Calculated properties

Calculations on the gas-phase dissociative electron attachment e⁻ + Y(SiH3)3 → Y(SiH3)2 + SiH3⁻ with r²SCAN-D4//ωB97X-D3(BJ) (remark: not checked against measurements) yield a minimum energy thermochemically required for the reaction at 0 K of 1.01 eV.
Calculations on gaseous Mo(CO)2(NH3) (name: amminedicarbonylmolybdenum) with ωB97M-V//ωB97X-D3(BJ) (remark: a ground state's spin is unsure) yield a spin multiplicity of the ground state of 1.